Computed values

## LaPdPtIn (P6₃mc)
DFT-r2SCAN results
volume: 22.1 Å³/atom

## PbB2O3F2 (P31m)
DFT-r2SCAN results
gap slope with pressure: 53.3 meV/GPa
calculated gap slope with log volume: -3.44 eV
calculated least direct gap slope with log volume: -4.34 eV
hydrostatic bulk modulus: 64.6 GPa

## VMn₂Si₆ (C222)
DFT-r2SCAN results
volume: 11.8 Å³/atom

## HoAgTe2 (P-421m)
r²SCAN+rVV10 results
remark: 4f levels left out
energy above hull: 0.0 meV/atom
density: 7.62 g/cm³
formation energy with spin-orbit coupling: -1.056 eV/atom
experimental value: HoAgTe2 (tetragonal, AgGdTe2 type): density 7.6 g/cm³ (X-ray)

## plutonium(III) chloride (P6₃/m)
DFT-r2SCAN results
magnetisation: 0.57 T

## RhUS₃ (Pnma)
DFT-r2SCAN results
absorption of a small sphere in water (400 to 700 nm): 14 μm²/μm³
absorption of a small sphere in water (700 to 1350 nm): 5.9 μm²/μm³

## UCmO₄ (R3̄m)
r²SCAN+U results
formation energy: -3.66 eV/atom

## GaPSe₄ (P4̄2c)
r²SCAN+rVV10 results
hole mass (in the ab plane): 1.1 m_e
hole mass (along c): 1.2 m_e

## Hf₂ZrTaN₄ (P2/m)
DFT-r2SCAN results
unscreened plasma energy of free electrons: 7.82 eV
least unscreened plasma energy over polarisations: 6.78 eV
lowest plasmon: 3.78 eV
width of clear window above plasmon: 0.00 eV
plasmonic quality −ε1/ε2 at 633 nm: 3.5
sunlight absorbed by an opaque piece: 13 %

## mangangordonite (MnAl₂(PO₄)₂(OH)₂·8H₂O)
r²SCAN+U results
mean electron effective mass: 0.51 m_e

## Hf₃VP₄ (P3m1)
DFT-r2SCAN results
remark: With all its spins parallel, the crystal lies 107 meV per spin above this order in r2SCAN, which is far more than in the model. So its spins don't follow the model, and none of these values can be relied on
mean spins with what they induce (V): 1.63 μB

## CH₃EuO₇S (P4₁)
r²SCAN+rVV10 results
magnetisation: 0.51 T

## BaNp₂F₈ (C2/m)
r²SCAN+U results
electrons per atom (filled shells, Ba 5p): 5.9
band centre from the valence band top (filled shells, Ba 5p): -13.02 eV
electrons per atom (filled shells, Np 6d): 0.9
band centre from the valence band top (filled shells, Np 6d): -6.51 eV
electrons per atom (filled shells, Np 5f): 4.2
band centre from the valence band top (filled shells, Np 5f): -0.13 eV

## ordered Ta₀.₅Nb₀.₅Mo (F4̄3m)
DFT-r2SCAN results
unscreened plasma energy of free electrons: 8.01 eV
lowest plasmon: 11.31 eV
plasmonic quality −ε1/ε2 at 633 nm: 0.09
sunlight absorbed by an opaque piece: 32 %
daylight through a 10 nm film: 15 %
mean interband ε2 from 800 to 2500 nm: 32

## FePt3 (Cmmm)
DFT-r2SCAN results
unscreened plasma energy of free electrons: 6.42 eV
least unscreened plasma energy over polarisations: 5.82 eV
plasmonic quality −ε1/ε2 at 633 nm: 0.56
sunlight absorbed by an opaque piece: 29 %
daylight through a 10 nm film: 17 %
width of hyperbolic range: 0.00 eV

## AgBi2US6 (R3)
r²SCAN+rVV10 shifted to the HSE06 gap results
calculated onset above band gap: 0.29 eV
onset of direct absorption at 10 per μm: 2.64 eV
direct absorption at 589 nm: 0.00 per μm
efficiency of an ideal solar cell 0.5 μm thick by direct absorption: 12.4 %

## HfTe3 (P21/m)
r²SCAN+rVV10 results
elastic constant (C11): 120 GPa
elastic constant (C12): 11.1 GPa
elastic constant (C13): 10.1 GPa
elastic constant (C22): 85.2 GPa
elastic constant (C23): 16.0 GPa
elastic constant (C33): 48.6 GPa

## MnTaO₄ (P1̄)
DFT-HSE06 results
calculated band gap: 2.75 eV

## NH4V3O8 (P21/m)
r²SCAN+rVV10 results
electrons per atom (filled shells, N 2p): 4.2
band centre from the valence band top (filled shells, N 2p): -6.72 eV
electrons per atom (filled shells, H 1s): 0.4
band centre from the valence band top (filled shells, H 1s): -6.74 eV
electrons per atom (filled shells, V 3d): 2.9
band centre from the valence band top (filled shells, V 3d): -3.15 eV

## CuCoGaF6 (P-31c)
DFT-HSE06 results
calculated least direct gap: 2.24 eV

## CsAmSe₂ (R3̄m)
r²SCAN+rVV10 results
nearest neighbours (Am–Se): 2.94 Å
nearest neighbours (Cs–Se): 3.60 Å

## TmCo₃B₂ (P6/mmm)
DFT-r2SCAN results
unscreened plasma energy of free electrons: 3.51 eV
least unscreened plasma energy over polarisations: 2.67 eV
lowest plasmon: 13.89 eV
plasmonic quality −ε1/ε2 at 633 nm: 0.08
sunlight absorbed by an opaque piece: 44 %
daylight through a 10 nm film: 27 %

## Sc₃Se (Pnma)
DFT-r2SCAN results
states at the Fermi level: 0.27 per eV per atom

## Cu2MnGeTe2S2 (Fmm2)
DFT-r2SCAN results
field gradient Vzz (Te): 50.4 ×10²¹ V/m²
field gradient's asymmetry (Te): 0.30
field gradient Vzz (S): 11.9 ×10²¹ V/m²
field gradient's asymmetry (S): 0.38
quadrupole coupling size (S): 20.0 MHz
highest NQR line (S): 10.3 MHz

## Mn₄ZnAlC₂ (P6̄m2)
DFT-r2SCAN results
states at the Fermi level per eV per atom of its element (Mn 3d): 0.56
states at the Fermi level per eV per atom of its element (Zn 3d): 0.010
states at the Fermi level per eV per atom of its element (Al 3p): 0.14
states at the Fermi level per eV per atom of its element (C 2p): 0.083

## C₁₀H₈Cu₃I₃N₂S (P1̄)
r²SCAN+rVV10 results
field gradient Vzz (S): 16.1 ×10²¹ V/m²
field gradient's asymmetry (S): 0.63
quadrupole coupling size (S): 27.0 MHz
highest NQR line (S): 14.4 MHz

## La₃Rh₂B₂N₃ (I4/mmm)
DFT-r2SCAN results
colour CIELAB (L*): 69
colour CIELAB (a*): -4
colour CIELAB (b*): 2
colour CIELAB (C*): 5

## Cs₃U₃SnSe₈ (R3̄m)
r²SCAN+rVV10 results
site moments (U): 2.25 μB

## V₃Mn₄Co (P4/mmm)
DFT-r2SCAN results
electrons per atom (filled shells, V 3d): 3.9
band centre from the Fermi level (filled shells, V 3d): -1.94 eV
electrons per atom (filled shells, Mn 3d): 5.8
band centre from the Fermi level (filled shells, Mn 3d): -2.27 eV
electrons per atom (filled shells, Co 3d): 7.8
band centre from the Fermi level (filled shells, Co 3d): -1.89 eV

## NiAu₃Bi₈ (R3̄)
r²SCAN+rVV10 results
unscreened plasma energy of free electrons: 4.84 eV
least unscreened plasma energy over polarisations: 4.77 eV
lowest plasmon: 14.30 eV
plasmonic quality −ε1/ε2 at 633 nm: 0.43
sunlight absorbed by an opaque piece: 30 %
daylight through a 10 nm film: 14 %

## CaMg₂Zn₃ (P6₃/mmc)
DFT-r2SCAN results
mean Bader charge (Ca): 1.31 e
mean Bader charge (Mg): 1.40 e
mean Bader charge (Zn): -1.37 e

## W₃Ir₅ (Cmmm)
DFT-r2SCAN results
states at Fermi level with spin-orbit coupling: 0.57 per eV per atom
cohesive energy with spin-orbit coupling: 7.10 eV/atom